Simulation summary

| Compound | Symmetry | System | Functional | Remark | Result |
|---|---|---|---|---|---|
| TaReBe | Cmcm | (021) surface | r2SCAN | on (021), next to Ta | dissociative adsorption barrier of gas-phase CH4 (r2SCAN) 0.19 eV; r2SCAN activation energy for dissociation of adsorbed CH4 0.53 eV; TS energy for CH4 bond scission calculated with the r2SCAN meta-GGA 0.19 eV |
| Lu20Pa3HfZrAl15C32 (001) | Cm | - | r2SCAN | on the HfAl7 side of (001), C next to Hf, H to C and Hf | dissociative adsorption barrier of gas-phase CH4 (r2SCAN) 0.54 eV; r2SCAN activation energy for dissociation of adsorbed CH4 0.94 eV; TS energy for CH4 bond scission calculated with the r2SCAN meta-GGA 0.54 eV |
| ScHf3Ti5 | P-62m | (10-10) surface | r2SCAN | on the HfTi2 side of (10−10), next to Ti | dissociative adsorption barrier of gas-phase CH4 (r2SCAN) 0.25 eV; TS energy for CH4 bond scission calculated with the r2SCAN meta-GGA 0.25 eV; adsorption energy ΔE_ads of CH4 dissociated into neighboring fragments, calculated with r2SCAN -1.06 eV |
| barium lanthanum oxide BaLa2O4 | Cmcm | (130) slab | r2SCAN | on (130), C next to Ba and La, H to La and O | dissociative adsorption barrier of gas-phase CH4 (r2SCAN) 0.60 eV; r2SCAN activation energy for dissociation of adsorbed CH4 0.74 eV; TS energy for CH4 bond scission calculated with the r2SCAN meta-GGA 0.60 eV |
| cobalt nickel gallium antimonide CoNi23Ga12Sb12 | C2/m | (100) slab | r2SCAN | on the Ga side of (100), C next to Co, H to Co and Ni | dissociative adsorption barrier of gas-phase CH4 (r2SCAN) 0.73 eV; r2SCAN activation energy for dissociation of adsorbed CH4 0.79 eV; TS energy for CH4 bond scission calculated with the r2SCAN meta-GGA 0.73 eV; adsorption energy ΔE_ads of CH4 dissociated into neighboring fragments, calculated with r2SCAN 0.52 eV |
| jervisite (NaScSi2O6) | - | (110) slab | r2SCAN | on (110), C next to Sc, H to O | dissociative adsorption barrier of gas-phase CH4 (r2SCAN) 1.3 eV; r2SCAN activation energy for dissociation of adsorbed CH4 1.47 eV; TS energy for CH4 bond scission calculated with the r2SCAN meta-GGA 1.30 eV; adsorption energy ΔE_ads of CH4 dissociated into neighboring fragments, calculated with r2SCAN 1.24 eV |
| Sr5Ga2Ge | I4/mcm | (112) surface | r2SCAN | on (112), C next to Sr, H to Ga and Sr | dissociative adsorption barrier of gas-phase CH4 (r2SCAN) 0.85 eV; r2SCAN activation energy for dissociation of adsorbed CH4 0.99 eV; TS energy for CH4 bond scission calculated with the r2SCAN meta-GGA 0.85 eV; adsorption energy ΔE_ads of CH4 dissociated into neighboring fragments, calculated with r2SCAN -0.44 eV |
| Sr20Ge11 | Amm2 | (101) surface | r2SCAN | on the second side of (101), C next to Sr, H to Ge and Sr | dissociative adsorption barrier of gas-phase CH4 (r2SCAN) 0.74 eV; r2SCAN activation energy for dissociation of adsorbed CH4 0.90 eV; TS energy for CH4 bond scission calculated with the r2SCAN meta-GGA 0.74 eV; adsorption energy ΔE_ads of CH4 dissociated into neighboring fragments, calculated with r2SCAN -0.17 eV |
| hafnium tin oxide HfSn2O6 | P4_2/mnm | (110) slab | r2SCAN | on (110), C next to Hf, H to Hf and O | dissociative adsorption barrier of gas-phase CH4 (r2SCAN) 0.45 eV; r2SCAN activation energy for dissociation of adsorbed CH4 0.80 eV; TS energy for CH4 bond scission calculated with the r2SCAN meta-GGA 0.45 eV |
| lanthanum indium telluride La3InTe2 | Cmcm | (010) slab | r2SCAN | on the first side of (010), next to La | dissociative adsorption barrier of gas-phase CH4 (r2SCAN) 1.58 eV; r2SCAN activation energy for dissociation of adsorbed CH4 1.73 eV; TS energy for CH4 bond scission calculated with the r2SCAN meta-GGA 1.58 eV; adsorption energy ΔE_ads of CH4 dissociated into neighboring fragments, calculated with r2SCAN 0.48 eV |
| rhodium titanium vanadium oxide RhTiVO6 | P2_1 | (100) slab | r2SCAN | on (100), C next to Rh, H to O and Rh | dissociative adsorption barrier of gas-phase CH4 (r2SCAN) 0.29 eV; r2SCAN activation energy for dissociation of adsorbed CH4 0.80 eV; TS energy for CH4 bond scission calculated with the r2SCAN meta-GGA 0.29 eV |
| Ti5Si3B (10-10) | P6_3/mcm | - | r2SCAN | on (10−10), next to Ti | dissociative adsorption barrier of gas-phase CH4 (r2SCAN) 0.38 eV; r2SCAN activation energy for dissociation of adsorbed CH4 0.44 eV; TS energy for CH4 bond scission calculated with the r2SCAN meta-GGA 0.38 eV; adsorption energy ΔE_ads of CH4 dissociated into neighboring fragments, calculated with r2SCAN -0.08 eV |
| tungsten nitride W2N | P6_3/mmc | (0001) slab | r2SCAN | on (0001), next to W | dissociative adsorption barrier of gas-phase CH4 (r2SCAN) 1.2 eV; adsorption energy ΔE_ads of CH4 dissociated into neighboring fragments, calculated with r2SCAN -0.32 eV; TS energy for CH4 bond scission calculated with the r2SCAN meta-GGA 1.20 eV |
| Sc3Hf2Sn3 | P63/mcm | (0001) surface | r2SCAN | on (0001), next to Hf | dissociative adsorption barrier of gas-phase CH4 (r2SCAN) 0.28 eV; r2SCAN activation energy for dissociation of adsorbed CH4 0.54 eV; TS energy for CH4 bond scission calculated with the r2SCAN meta-GGA 0.28 eV |